Task: estimate the DFT (PBEsol) result for Fe3CoPtNi7 in Pmmm (+1% biaxial strain in the (001) plane).
Answer: maximum first-shell bond length around iron 2.565 Å and (001) out-of-plane strain -1.182 %

Task: estimate the hybrid DFT (HSE06) result for Fe3AlInSi3 in P-1 (+1% isotropic strain within the (001) plane).
Answer: maximum first-shell bond length around iron 2.871 Å and (001) out-of-plane strain -0.577 %